Calculated properties

We ran DFT-LDA on NiAs-type magnesium selenide and found that its V/N is 19.6 A^3/atom. When HgZn₃S₂Te₂ (R3m, #160) is calculated with PET-OMAD-S+D3(BJ) (machine-learned potential), the V/N is 23.9 A^3/atom. When TiWS2Te2 (P-6m2) (+1% uniaxial strain along [11-20]) is calculated with r²SCAN+rVV10, the V/N is 22.4 A^3/atom. We ran DFT-LDA on CsKNaSb (P-3m1) and found that its V/N is 37.7 A^3/atom. We ran r²SCAN+D3(BJ)-ATM on In3Li (Pm-3m) and found that its V/N is 22.5 A^3/atom. We ran r²SCAN+D3(BJ) on PtNiSe₄ (P2/m, #10) and found that its V/N is 19.3 A^3/atom. We ran DFT (PBEsol) on scheelite-type lanthanum arsenate and found that its V/N is 13.1 A^3/atom. We ran PBEsol+SOC on Th2N2Se (P-3m1) (-2% uniaxial strain along [1-100]) and found that its V/N is 19.6 A^3/atom. We ran DFT (r2SCAN) on Ba3Hf2O7 (I4/mmm) and found that its V/N is 15.8 A^3/atom. When Lu₄SnC₂P (P6̄m2, #187) is calculated with DFT (PBEsol), the V/N is 18.7 A^3/atom. When RuRh (P-6m2) is calculated with PET-OMat-S (machine-learned potential), the V/N is 13.9 A^3/atom. We ran OFR2 on Au₂InSnSb₂ (R3m, #160) (remark: doubtful: it relaxed to a cell whose proportions differ from the given one's by over 8%) and found that its V/N is 25.3 A^3/atom. When CsRbO₂ (Imm2, #44) is calculated with hybrid DFT (HSE06), the V/N is 24.8 A^3/atom. When Ta6C5 (C2/m) (+2% biaxial strain in the (001) plane) is calculated with DFT (PBEsol), the V/N is 12.1 A^3/atom. We ran r²SCAN+D3(BJ) on NaAg₃Li₂Sb₂ (P3m1, #156) and found that its V/N is 20.4 A^3/atom. We ran SevenNet-l3i5 (machine-learned potential) on HgSc₄As₄Se (R3m, #160) (uniaxial strain ε = -1.5% along [112̄0]) and found that its V/N is 29.4 A^3/atom. We ran PET-OMAD-S (machine-learned potential) on BAl₃SbAs₃ (P3m1, #156) and found that its V/N is 21.9 A^3/atom. We ran DFT (r2SCAN) on Na₂SiS₃ (Cmc2₁, #36) and found that its V/N is 23.9 A^3/atom. When rubidium tellurate (I4/mmm, #139) is calculated with SCAN+rVV10, the V/N is 15.9 A^3/atom. When RhTeS₂ (C2/m, #12) (+0.8% (001) biaxial strain) is calculated with r²SCAN+SOC, the V/N is 21.5 A^3/atom. We ran DFT (PBEsol) on Zr₃Ni₂Ga (P4/mmm, #123) and found that its V/N is 16.7 A^3/atom. When LaLuCu2O2Se2 (P4mm) (+2% biaxial strain in the (100) plane) is calculated with MACE-MPA-0 (machine-learned potential), the V/N is 18.1 A^3/atom. When Hg2SSe (P-4m2) is calculated with PET-MAD-S 1.6 (machine-learned potential), the V/N is 27.9 A^3/atom. We ran hybrid DFT (HSE06) on LaRu₂Ga₃ (P6/mmm, #191) and found that its V/N is 17.9 A^3/atom.